Within SevenNet-l3i5 (machine-learned potential), KNaTl$_2$I$_4$ (P2/m, no. 10) (+1.5% [100] uniaxial strain) is found to have a volume of 43.0 Å³/atom.
LaCu$_2$Zn$_2$ (I4/mmm, no. 139) (+3% biaxial strain parallel to (110), zero out-of-plane strain) was studied in AM05, where its density of states within about 0.2 eV of the Fermi level equals 0.664 states/eV per atom, its energy relative to the unstrained cell equals 16.13 meV/atom and its mean in-plane stress, positive in tension equals 4.531 GPa.
CaPbC$_4$N$_4$S$_4$ (C2, no. 5) was studied in r2SCAN meta-GGA (remark: without LO-TO splitting), where its highest zone-center phonon frequency equals 2085 cm-1.
Sn5Ge4Si (Imm2) was studied in N12, where its theoretical band gap equals 0.00 eV.